Compound & System & Functional & Remark & Result \\
\hline
combined attack of HF and H$_3$O⁺ on a SiF$_3$-OSi(OH)F$_2$ cluster representing SiO$_2$ with Si–O bond rupture in aqueous medium & 3 further explicit waters, etchant at 1 mol/L, its parts already together, associative path & LC-ωPBE-D3(BJ)/SMD//B3LYP-D4 & this method missed its lab check; in ωB97M-V/SMD it lies below a neighboring minimum, so is no barrier from that side & Gibbs energy ΔG of transition state 3 (hydrogen transfer step) with respect to infinitely separated reactants at 25 °C 25.6 kJ mol⁻¹; ΔG‡ of TS4 (Si–O bond scission) measured from the separated reactants at 25 °C 38.7 kJ mol⁻¹ \\
the aqueous cleavage of the Y-O bond of YF2(H2O)-OY(OH)2(H2O) (a cluster model of Y2O3) by HF2⁻ & 3 further explicit waters, etchant at 1 mol/L, a path on which the metal first binds the new group & PBE0-D3(BJ)/SMD//B3LYP-D4 & this method missed its lab check; in ωB97M-V/SMD it lies below a neighboring minimum, so is no barrier from that side; includes the metal's uptake of water; the metal may hold too few waters; forms with a further bridge, which can be much lower, were left out & G(TS3, Y-O breaking) − ΣG(isolated reactants) at 25 °C -82.8 kJ mol⁻¹ \\
the aqueous cleavage of the Ga-As bond of Ga(OH)2(H2O)-AsH2 (a cluster model of GaAs) by HBr & 3 further explicit waters, etchant at 1 mol/L, its parts already together, a path on which the metal first binds the new group & ωB97M-V/SMD//B3LYP-D4 & this method missed its lab check; in ωB97M-V/SMD it lies below a neighboring minimum, so is no barrier from that side; includes the metal's uptake of water; the metal may hold too few waters & G(TS3, Ga-As breaking) − ΣG(isolated reactants) at 25 °C -12.7 kJ mol⁻¹ \\
cleavage of the Si–O bond by HF in water for the SiF$_3$-OSi(OSiH$_3$)$_3$ cluster model of SiO$_2$ & 3 further explicit waters, etchant at 1 mol/L, associative path & LC-ωPBE-D3(BJ)/SMD//B3LYP-D4 & this method missed its lab check; in ωB97M-V/SMD it lies below a neighboring minimum, so is no barrier from that side & Gibbs energy ΔG of transition state 3 (hydrogen transfer step) with respect to infinitely separated reactants at 25 °C -1.0 kJ mol⁻¹ \\
aqueous cleavage of the In-O bond of In(OH)2(H2O)-OSn(OH)3 (a cluster model of an oxide of In, Ga, Zn or Sn, such as IGZO or ITO) by HF2⁻ & 3 further explicit waters, etchant at 1 mol/L, a path on which the metal first binds the new group & r2SCAN-D4/SMD//B3LYP-D4 & this method missed its lab check; in ωB97M-V/SMD it lies below a neighboring minimum, so is no barrier from that side; includes the metal's uptake of water; the metal may hold too few waters; forms with a further bridge, which can be much lower, were left out & G(TS3, In-O breaking) − ΣG(isolated reactants) at 25 °C -90.5 kJ mol⁻¹ \\
HF/HCl-induced Si–O scission in Si(OH)$_3$-OSiH$_3$ (a cluster mimicking SiO$_2$) in aqueous medium & 3 further explicit waters, etchant at 1 mol/L, its parts already together, associative path & ωB97M-V/C-PCM//B3LYP-D4 & this method missed its lab check; in ωB97M-V/SMD it lies below a neighboring minimum, so is no barrier from that side & G(TS3, Si-O breaking) − ΣG(isolated reactants) at 25 °C 26.9 kJ mol⁻¹ \\
H$_3$O⁺-assisted hydrolysis of Si(CH$_3$)$_2$(OH)–CH$_3$ (a cluster mimicking low-k organosilica) at the Si–C bond in water & 3 further explicit waters, etchant at 1 mol/L, dissociative path & r2SCAN-D4/SMD//B3LYP-D4 & this method missed its lab check; no saddle was found, so a constrained structure stands in for it; probably too high, as the hydronium must stay beside the bond & G(TS3) − ΣG(isolated reactants) for Si–O bond making with H transfer at 25 °C 115.6 kJ mol⁻¹ \\
the aqueous cleavage of the Si-N bond of SiF3-NHSiH3 (a cluster model of silicon nitride) by HF with H3O⁺ & 3 further explicit waters, etchant at 1 mol/L, its parts already together, associative path & DLPNO-CCSD(T)/CBS//B3LYP-D4 plus ωB97M-V/SMD solvation & this method missed its lab check; no saddle was found, so a constrained structure stands in for it & G(TS3, Si-N breaking) − ΣG(isolated reactants) at 25 °C 1.6 kJ mol⁻¹ \\
aqueous cleavage of the Sb-O bond of Sb(OH)2-OSb(OH)2 (a cluster model of the native oxide of a III-V compound of Sb) by HF & 3 further explicit waters, etchant at 1 mol/L, associative path & LC-ωPBE-D3(BJ)/SMD//B3LYP-D4 & this method missed its lab check; no saddle was found, so a constrained structure stands in for it & G(TS3, Sb-O breaking) − ΣG(isolated reactants) at 25 °C 8.2 kJ mol⁻¹ \\
acid-mediated (H$_3$O⁺) hydrolytic rupture of the Si–O bond in the oxidized-SiGe model compound SiF$_3$-OGe(OH)$_3$ in water & 3 further explicit waters, etchant at 1 mol/L, associative path & PBE0-D3(BJ)/SMD//B3LYP-D4 & this method missed its lab check; in ωB97M-V/SMD it lies below a neighboring minimum, so is no barrier from that side; probably too high, as the hydronium must stay beside the bond & Gibbs energy ΔG of transition state 3 (hydrogen transfer step) with respect to infinitely separated reactants at 25 °C 46.5 kJ mol⁻¹ \\
the aqueous cleavage of the Si-N bond of Si(NH2)3-NH2 (a cluster model of silicon nitride) by H3PO4 & 3 further explicit waters, etchant at 1 mol/L, associative path & DLPNO-CCSD(T)/CBS//B3LYP-D4 plus ωB97M-V/SMD solvation & this method missed its lab check & Gibbs free energy of TS3 (Si-O bond formation) relative to the separated reactants at 25 °C -33.3 kJ mol⁻¹; free energy ΔG of the fourth reaction intermediate referenced to infinitely separated reactants (adduct, 25 °C) -72.2 kJ mol⁻¹; ΔG‡ of TS4 (Si–N bond scission) measured from the separated reactants at 25 °C -38.0 kJ mol⁻¹; Gibbs energy ΔG of the post-reactive complex relative to the reactants at infinite separation (25 °C) -72.4 kJ mol⁻¹ \\
aqueous-phase silicon–nitrogen bond hydrolysis assisted by HF in silicon nitride modeled as the Si(NHSiH$_3$)$_2$F-NHSiH$_3$ cluster & 3 further explicit waters, etchant at 1 mol/L, associative path & LC-ωPBE-D3(BJ)/SMD//B3LYP-D4 & this method missed its lab check & G(TS3, Si-N breaking) − ΣG(isolated reactants) at 25 °C 35.6 kJ mol⁻¹; Gibbs energy ΔG of the post-reactive complex relative to the reactants at infinite separation (25 °C) -11.4 kJ mol⁻¹ \\
hydrolytic cleavage of the germanium–oxygen bond of the GeO$_2$ model compound Ge(OH)F$_2$-OGe(OH)$_3$ by H2O in an aqueous medium & 3 further explicit waters, in pure water, associative path & LC-ωPBE-D3(BJ)/SMD//B3LYP-D4 & this method missed its lab check; in ωB97M-V/SMD it lies below a neighboring minimum, so is no barrier from that side & Gibbs energy ΔG of transition state 3 (hydrogen transfer step) with respect to infinitely separated reactants at 25 °C 3.6 kJ mol⁻¹; G(TS4) − G(separated reactants) for H transfer at 25 °C 10.7 kJ mol⁻¹ \\
acid hydrolysis of the Si–N bond in the silicon nitride cluster model Si(NH$_2$)F$_2$-NH$_2$ by H$_3$O⁺ in aqueous solution & 3 further explicit waters, etchant at 1 mol/L, associative path & ωB97M-V/SMD//B3LYP-D4 & this method missed its lab check; in ωB97M-V/SMD it lies below a neighboring minimum, so is no barrier from that side & Gibbs energy ΔG of transition state 3 (hydrogen transfer step) with respect to infinitely separated reactants at 25 °C -28.0 kJ mol⁻¹ \\
the aqueous cleavage of the Ge-O bond of Ge(OH)2F-OSiH3 (a cluster model of SiGe's oxide) by HF2⁻ & 3 further explicit waters, etchant at 1 mol/L, associative path & ωB97M-V/SMD//B3LYP-D4 & this method missed its lab check; in ωB97M-V/SMD it lies below a neighboring minimum, so is no barrier from that side & Gibbs energy ΔG of transition state 3 (hydrogen transfer step) with respect to infinitely separated reactants at 25 °C -7.9 kJ mol⁻¹ \\
F⁻-induced Si–N bond scission in Si(NH$_2$)F$_2$-N(SiH$_3$)$_2$ (a cluster representing silicon nitride) in water & 3 further explicit waters, etchant at 1 mol/L, associative path & DLPNO-CCSD(T)/CBS//B3LYP-D4 plus ωB97M-V/SMD solvation & this method missed its lab check; in ωB97M-V/SMD it lies below a neighboring minimum, so is no barrier from that side & Gibbs energy ΔG of transition state 3 (hydrogen transfer step) with respect to infinitely separated reactants at 25 °C 26.1 kJ mol⁻¹ \\
cleavage of the Si–Ge bond by aqueous F⁻ in the SiH(GeH$_3$)F-GeH$_3$ cluster model of SiGe & 3 further explicit waters, etchant at 1 mol/L, associative path & LC-ωPBE-D3(BJ)/SMD//B3LYP-D4 & this method missed its lab check; no saddle was found, so a constrained structure stands in for it & Gibbs free energy of TS3 (Si-O bond formation) relative to the separated reactants at 25 °C 65.2 kJ mol⁻¹ \\
aqueous cleavage of the Si-Si bond of SiH(OH)-SiH2 in the ring SiH(OH)(SiH2)4 (a cluster model of amorphous silicon) by HF & 3 further explicit waters, etchant at 1 mol/L, associative path & PBE0-D3(BJ)/SMD//B3LYP-D4 & this method missed its lab check; in ωB97M-V/SMD it lies below a neighboring minimum, so is no barrier from that side & Gibbs energy ΔG of transition state 3 (hydrogen transfer step) with respect to infinitely separated reactants at 25 °C 52.2 kJ mol⁻¹ \\
Si(OH)$_3$-NHSiH$_3$ + N(CH$_3$)$_4$⁺/OH⁻ reaction in water (Si–N cleavage, silicon nitride cluster model) & 3 further explicit waters, etchant at 1 mol/L, its parts already together, associative path & r2SCAN-D4/SMD//B3LYP-D4 & this method missed its lab check; in ωB97M-V/SMD it lies below a neighboring minimum, so is no barrier from that side & Gibbs free energy of TS3 (Si-N bond cleavage and H transfer) relative to the separated reactants at 25 °C 22.0 kJ mol⁻¹ \\
breaking of the Si-N bond by HF$_2$⁻(aq) in SiN_x modeled as the cluster Si(NHSiH$_3$)$_2$(NH$_2$)-NHSiH$_3$ & 3 further explicit waters, etchant at 1 mol/L, associative path & LC-ωPBE-D3(BJ)/SMD//B3LYP-D4 & this method missed its lab check; in ωB97M-V/SMD it lies below a neighboring minimum, so is no barrier from that side & Gibbs energy ΔG of transition state 3 (hydrogen transfer step) with respect to infinitely separated reactants at 25 °C 44.0 kJ mol⁻¹ \\
breaking of the Si-N bond by OH⁻(aq) in SiN_x modeled as the cluster SiF$_3$-NHSiH$_3$ & 3 further explicit waters, etchant at 1 mol/L, associative path & LC-ωPBE-D3(BJ)/SMD//B3LYP-D4 & this method missed its lab check; in ωB97M-V/SMD it lies below a neighboring minimum, so is no barrier from that side & Gibbs energy ΔG of transition state 3 (hydrogen transfer step) with respect to infinitely separated reactants at 25 °C -22.8 kJ mol⁻¹ \\
hydrolytic cleavage of the germanium–oxygen bond of the GeO$_2$ model compound GeCl$_3$-OGeH$_3$ by H2O in an aqueous medium & 3 further explicit waters, in pure water, associative path & ωB97M-V/SMD//B3LYP-D4 & this method missed its lab check; in ωB97M-V/SMD it lies below a neighboring minimum, so is no barrier from that side & Gibbs energy ΔG of transition state 3 (hydrogen transfer step) with respect to infinitely separated reactants at 25 °C 25.1 kJ mol⁻¹ \\
the aqueous cleavage of the Si-N bond of Si(OH)3-N(SiH3)2 (a cluster model of silicon nitride) by water (helped by ethylenediamine) & 3 further explicit waters, etchant at 1 mol/L, associative path & ωB97M-V/SMD//B3LYP-D4 & this method missed its lab check; in ωB97M-V/SMD it lies below a neighboring minimum, so is no barrier from that side & Gibbs free energy of TS3 (Si-N bond cleavage and H transfer) relative to the separated reactants at 25 °C 47.5 kJ mol⁻¹ \\
aqueous reaction SiH$_3$-OH + HF (Si-O bond cleavage) & 3 further explicit waters, etchant at 1 mol/L, associative path & ωB97M-V/C-PCM//B3LYP-D4 & this method missed its lab check; no saddle was found, so a constrained structure stands in for it & G(TS3, Si-O breaking) − ΣG(isolated reactants) at 25 °C 11.1 kJ mol⁻¹ \\
attack of HF in water that breaks the Si-Si bond of SiH$_2$(OH)-Si(SiH$_3$)$_2$GeH$_3$ (a model cluster for SiGe) & 3 further explicit waters, etchant at 1 mol/L, associative path & LC-ωPBE-D3(BJ)/SMD//B3LYP-D4 & this method missed its lab check; in ωB97M-V/SMD it lies below a neighboring minimum, so is no barrier from that side & Gibbs energy ΔG of transition state 3 (hydrogen transfer step) with respect to infinitely separated reactants at 25 °C 62.8 kJ mol⁻¹ \\
hydrolytic cleavage of the silicon–nitrogen bond of the SiCN model compound Si(CH$_3$)(NH$_2$)$_2$-NHSiH$_3$ by H2O in an aqueous medium & 3 further explicit waters, in pure water, associative path & ωB97M-V/SMD//B3LYP-D4 & this method missed its lab check; in ωB97M-V/SMD it lies below a neighboring minimum, so is no barrier from that side & Gibbs energy ΔG of transition state 3 (hydrogen transfer step) with respect to infinitely separated reactants at 25 °C 27.0 kJ mol⁻¹ \\
cleavage of the In–Sb bond by HCl in water for the In(OH)$_2$(H$_2$O)-SbH$_2$ cluster model of InSb & 3 further explicit waters, etchant at 1 mol/L, its parts already together, a path on which the metal first binds the new group & PBE0-D3(BJ)/SMD//B3LYP-D4 & this method missed its lab check; the vibrations don't confirm a saddle; includes the metal's uptake of water; the metal may hold too few waters & G(TS3, In-Sb breaking) − ΣG(isolated reactants) at 25 °C 18.5 kJ mol⁻¹ \\
the aqueous cleavage of the Si-Si bond of SiH(SiH3)2-SiH3 (a cluster model of silicon) by OH⁻ with N(CH3)4⁺ & 3 further explicit waters, etchant at 1 mol/L, its parts already together, associative path & ωB97M-V/C-PCM//B3LYP-D4 & this method missed its lab check; in ωB97M-V/SMD it lies below a neighboring minimum, so is no barrier from that side & Gibbs energy ΔG of transition state 3 (hydrogen transfer step) with respect to infinitely separated reactants at 25 °C 30.1 kJ mol⁻¹ \\
Si-O bond-breaking step for hydrogen silsesquioxane (cluster model SiH$_2$(OSiH$_3$)-OSiH$_3$) reacting with H$_3$PO$_4$ in water & 3 further explicit waters, etchant at 1 mol/L, associative path & ωB97M-V/SMD//B3LYP-D4 & this method missed its lab check; in ωB97M-V/SMD it lies below a neighboring minimum, so is no barrier from that side & G(TS3, Si-O breaking) − ΣG(isolated reactants) at 25 °C 53.5 kJ mol⁻¹ \\
aqueous cleavage of the Si-O bond of Si(OH)2F-OSiH3 (a cluster model of SiO2) by water (helped by acetic acid) & 3 further explicit waters, etchant at 1 mol/L, associative path & LC-ωPBE-D3(BJ)/SMD//B3LYP-D4 & this method missed its lab check; in ωB97M-V/SMD it lies below a neighboring minimum, so is no barrier from that side & Gibbs energy ΔG of transition state 3 (hydrogen transfer step) with respect to infinitely separated reactants at 25 °C 48.1 kJ mol⁻¹ \\
attack by the O atom of aqueous NH$_2$OH on WO$_3$ (modeled by the WO$_2$(OH)-OWO$_2$OH cluster) with rupture of the W–O bond & 3 further explicit waters, etchant at 1 mol/L, a path on which the metal first binds the new group & r2SCAN-D4/SMD//B3LYP-D4 & this method missed its lab check; no saddle was found, so a constrained structure stands in for it; in ωB97M-V/SMD it lies below a neighboring minimum, so is no barrier from that side; includes the metal's uptake of water; the metal may hold too few waters; forms with a further bridge, which can be much lower, were left out & G(TS3, W-O breaking) − ΣG(isolated reactants) at 25 °C -10.0 kJ mol⁻¹ \\
acid hydrolysis of the Si–N bond in the silicon nitride cluster model SiF$_3$-NH$_2$ by H$_3$O⁺ in aqueous solution & 3 further explicit waters, etchant at 1 mol/L, associative path & LC-ωPBE-D3(BJ)/SMD//B3LYP-D4 & this method missed its lab check; a structure keeps a stray imaginary mode; probably too high, as the hydronium must stay beside the bond & Gibbs energy ΔG of transition state 3 (hydrogen transfer step) with respect to infinitely separated reactants at 25 °C -15.3 kJ mol⁻¹ \\